r2SCAN meta-GGA gives the neutral Cu vacancy (V_Cu) in hexagonal YCo3Cu2 (P6/mmm) (vs. pure elements, 36 atoms/cell) an E_form of 1.04 eV.
r2SCAN+SOC predicts that the neutral Ca vacancy (V_Ca) in cubic CaAuAgIn (F-43m) (vs. pure elements, 32 atoms/cell) (remark: doubtful: it includes the strain energy of another functional's geometry) has an E_form of 0.68 eV.
HSE06+D3(BJ) predicts that the neutral Te vacancy (V_Te) in monoclinic TeSe2 (C2) (tellurium-rich, 24 atoms/cell) (remark: doubtful: it includes the strain energy of another functional's geometry) has an E_form of 2.12 eV.
HSE06 hybrid DFT gives the neutral Li self-interstitial (Li_i) in trigonal LiBa3Ru2O9 (P-3m1) (vs. pure elements, 30 atoms/cell) (remark: doubtful: it includes the strain energy of another functional's geometry) an E_form of -1.90 eV.
DFT-LDA predicts that a neutral Mn vacancy (11-fold site) in CaMn6As4 (P-6m2) (33-atom cell, from the pure elements) (remark: not the ground state; doubtful: it includes the strain energy of another functional's geometry) has an E_form of 0.99 eV.
r2SCAN+rVV10 predicts that a neutral interstitial H atom (H_i) in monoclinic K2ThSnSe4 (P2/m) (vs. pure elements, 32 atoms/cell) (remark: doubtful: it includes the strain energy of another functional's geometry) has an E_form of 1.73 eV.
r2SCAN+SOC gives a neutral Sb-on-Rh antisite defect (Sb_Rh) (5-fold site) in tetragonal Ba2Rh3PdSb4 (P-4m2) (vs. pure elements, 30 atoms/cell) (remark: doubtful: it includes the strain energy of another functional's geometry) an E_form of 1.11 eV.
HSE06 hybrid DFT gives a neutral interstitial H atom (H_i) in tetragonal NpAsS (P4/nmm) (vs. pure elements, 24 atoms/cell) (remark: doubtful: it includes the strain energy of another functional's geometry) an E_form of 1.74 eV.